Calculated properties

Compound & System & Functional & Minimum Cu–Cu bond length [Å] & Longest Cu-Cu bond distance [Å] & Interatomic distance of the Cu-Br bond (substrate to adsorbate) [Å] \\
\hline
bare Cu(111) & surface Cu atom (bonded to 9 Cu, and to Br of the adsorbate; level with the adsorbate-free surface's top heavy atom; one of 4 alike) beside intact adsorbed TiBr4, coverage 1.14 per nm² & r2SCAN+rVV10 & 2.50 & 2.58 & 2.67 \\